Computed values

Within r2SCAN, a Ge dangling bond back-bonded to three Si atoms near the SiO2/relaxed Si0.75Ge0.25(001) interface (at a depth of 0.6 Å in the Si0.75Ge0.25 from interface 2) (remark: one site in one model; the same calculation in HSE06 failed its lab check on Si and SiC) is found to have a transition level above valence band of Si0.75Ge0.25 (0/-1) of 0.46 eV.
Within HISS, a Si vacancy near the interface of pseudomorphic Si0.75Ge0.25 on Si(001) (3.4 Å into Si from interface 1, 4-fold Si-coordinated site) (remark: one site in one model; one charge is only metastable; the same calculation in HSE06 missed its lab check) is found to have a transition level above valence band of Si0.75Ge0.25 (+2/+1) of -0.09 eV.
an interstitial H atom close to the interface of HfO2/SiO2 with Si0.75Ge0.25(001) pseudomorphically strained to Si (in Si0.75Ge0.25, 6.6 Å from the lower Si0.75Ge0.25(001)/SiO2 interface (no. 4), bonded to 2 Si for q = +1 and 1 Si for q = -1) was studied in HSE06 (remark: one site in one model; a metastable level; this method missed its lab check), where its transition level above valence band of Si0.75Ge0.25 (0/-1) equals 0.31 eV, its transition level below conduction band of Si0.75Ge0.25 (0/-1) equals 0.60 eV, its transition level above valence band of amorphous HfO2 (0/-1) equals 3.79 eV, its transition level below conduction band of amorphous HfO2 (0/-1) equals 1.77 eV, its transition level above valence band of amorphous SiO2 (0/-1) equals 4.36 eV and its transition level below conduction band of amorphous SiO2 (0/-1) equals 3.11 eV.